Simulation summary

Fe₃Se₂ (Cmcm, #63) was studied in PBEsol+DMFT, where its maximum long-time d-shell magnetic moment in the paramagnetic phase equals 1.449 μ_B, its largest instantaneous d-electron local moment equals 2.171 μ_B and its quasiparticle mass enhancement factor m*/mb equals 2.840. Within PBEsol+DMFT, C₁₁H₁₅CuCl₂N₂O₂ (P1, #1) (at 4 GPa) is found to have a maximum long-time d-shell magnetic moment in the paramagnetic phase of 0.045 μ_B and a largest instantaneous d-electron local moment of 0.739 μ_B. Within PBEsol+DMFT, β-niobium subcarbide (P-31m, #162) (under uniaxial strain of -3% in the [11-20] direction) is found to have a maximum long-time d-shell magnetic moment in the paramagnetic phase of 0.096 μ_B, a largest instantaneous d-electron local moment of 1.692 μ_B and a quasiparticle mass enhancement factor m*/mb of 1.085. Mn₅B₂ (C2/c, #15) was studied in PBEsol+DMFT, where its maximum long-time d-shell magnetic moment in the paramagnetic phase equals 0.852 μ_B, its largest instantaneous d-electron local moment equals 2.167 μ_B and its quasiparticle mass enhancement factor m*/mb equals 1.810. Within PBEsol+DMFT, Sc₂Cu₂S₅ (P4₂/m, #84) is found to have a maximum long-time d-shell magnetic moment in the paramagnetic phase of 0.032 μ_B, a largest instantaneous d-electron local moment of 0.471 μ_B and a quasiparticle mass enhancement factor m*/mb of 1.015. TiCrP (P-62m, #189) (under biaxial strain of +1.6% in the (0001) plane) was studied in PBEsol+DMFT, where its maximum long-time d-shell magnetic moment in the paramagnetic phase equals 0.248 μ_B, its largest instantaneous d-electron local moment equals 1.930 μ_B and its quasiparticle mass enhancement factor m*/mb equals 1.285. LiCo₂SbSe₄ (I-42m, #121) was studied in PBEsol+DMFT, where its maximum long-time d-shell magnetic moment in the paramagnetic phase equals 1.233 μ_B, its largest instantaneous d-electron local moment equals 1.774 μ_B and its quasiparticle mass enhancement factor m*/mb equals 2.886. Within PBEsol+DMFT, L12 FePt3 (Pm-3m) (+1.6% biaxial strain in the (001) plane) (remark: not the ground state) is found to have a maximum long-time d-shell magnetic moment in the paramagnetic phase of 2.885 μ_B and a largest instantaneous d-electron local moment of 3.029 μ_B.